formula & symmetry & functional & enthalpy of formation [eV per atom] \\
\hline
Sc8P4S3 & C2/m & DFT-r2SCAN & -1.8 \\